Crystal  Functional  Remark  Jump rate per path along the easiest diffusion direction at 25 °C [s⁻¹]  Jump rate per path along the easiest diffusion direction at 100 °C [s⁻¹]  Jump rate per path along the easiest diffusion direction at 250 °C [s⁻¹]  Jump rate per path along the easiest diffusion direction at 400 °C [s⁻¹]
a single Au adatom on Cu(111) under 1.5% of biaxial tension  transition-state theory on r2SCAN+rVV10  not checked against measurements; only a scale, as the barrier is under 3 kT  7.9e+10  1.4e+11  2.6e+11  3.6e+11